First-principles data

* bare, unpassivated (-111) surface of the monoclinic polymorph of HfO2, Co atom (bonded to 5 C and Co; one of 2 alike) of intact adsorbed dicobalt hexacarbonyl tert-butylacetylene, coverage 0.76 per nm²: HSE06 ΔSCF on r2SCAN+rVV10 geometries (remark: not checked against measurements; at best metastable, as a reacted form is lower; less sure for a transition metal in a compound) core-level Co 2p3/2 binding-energy shift (relative to Co bonded to 5 C and Co in gaseous CCTBA) -0.99 eV
* clean (0001) surface of cobalt, surface Co atom (bonded to 2 H and 9 Co; 0.1 Å above the adsorbate-free surface's top heavy atom) beside the adsorbed product of the step H2 → H* + H* (H2 dissociates at a bond to H), coverage 1.19 per nm²: PBEsol ΔSCF on r2SCAN+rVV10 geometries (remark: the product may have lower forms; about the mean of a spin-split line) cobalt 2p3/2 core-electron binding energy shift (ΔCEBE) from the same level in the substrate -0.18 eV
* clean α-Al2O3(0001), Co atom (bonded to 5 C and Co, and to Al of the surface) of intact adsorbed dicobalt hexacarbonyl tert-butylacetylene, coverage 0.73 per nm²: PBEsol ΔSCF on r2SCAN+rVV10 geometries (remark: not checked against measurements; a bond of the surface opens; less sure, as electrons probably drifted into a level that the hole pulls down; less sure for a transition metal in a compound) core-level Co 2p3/2 binding-energy shift (relative to Co bonded to 5 C and Co in gaseous CCTBA) -0.06 eV
* clean (111) surface of rhodium, Co atom (bonded to N and 3 C) of intact adsorbed Co(CO)3(NO), coverage 1.01 per nm²: PBEsol ΔSCF on r2SCAN+rVV10 geometries (remark: not checked against measurements; at best metastable, as a reacted form is lower; less sure for a transition metal in a compound) ΔBE(Co 2p3/2) vs. Co bonded to N and 3 C in Co(CO)3(NO)(g) (adsorbate-free surface work function added) -3.27 eV
* adsorbate-free (111) surface of CoSi2 with Si/Co/Si as its top three atomic layers, surface Co atom (bonded to 7 Si, and to Hf of the adsorbate; 0.6 Å below the adsorbate-free surface's top heavy atom; one of 3 alike) beside reacted HfI4 (split into HfI3 (on Co and Si) and I (on Co and Si)), coverage 0.91 per nm²: PBEsol ΔSCF on r2SCAN+rVV10 geometries (remark: its lab check passed, but had no case like this; other products may be lower) cobalt 2p3/2 core-electron binding energy shift (ΔCEBE) from the same level in the substrate -0.10 eV